DFT results

Crystal & Symmetry & Case & Theory & Remark & Result & expt. \\
\hline
AuI$_4$Sc & C2/m & - & PET-MAD-S 1.6+D3(BJ) (machine-learned potential) & without LO-TO splitting & highest Γ-point phonon frequency 234 cm⁻¹ & - \\
hexagonal BN & - & -2% strain applied along the [1$\bar{1}$00] axis & non-SCC DFTB+LJ (tight binding) & doubtful: the cell may not be fully relaxed & computed E$_g$ 3.42 eV & unstrained BN (hexagonal, P63/mmc): band gap = 6.5 eV (approximate) \\